alpha-aluminium oxide, point defect Mo_i, q = +1, S = 1/2, approximately C_i symmetry / DFT-HSE06 / spin population summed over all Al atoms 0.03 electrons / spin population summed over all Mo atoms 0.76 electrons / spin population summed over all O atoms 0.21 electrons
wurtzite AlN in P63mc, C on N's site next to Mg on Al's site, charge 0, spin 1, about Cs symmetry / DFT-HSE06 (remark: the ground state is unsure) / spin population summed over all Al atoms 0.15 electrons / spin population summed over all C atoms 1.31 electrons / spin population summed over all Mg atoms 0.06 electrons / spin population summed over all N atoms 0.48 electrons